| formula | system | theory | remark | result |
|---|---|---|---|---|
| bilayer of WSSe (S-W-Se from the bottom) on WSSe (Se-W-S from the bottom) in AbA BaB stacking | stacking sequence read from the bottom up, capital letters denote anions | rev-vdW-DF2 | not checked against measurements | computed electronic band gap 1.12 eV |
| gas-phase reaction AlHBr2 → AlBr2 + H | - | a collision-limit estimate on ωB97M-V//PBE0-D3(BJ) with Lindemann falloff | not checked against measurements | log10 of the upper limit to the rate constant in s⁻¹ at 300 °C in 100 Pa of N2 -18.8 |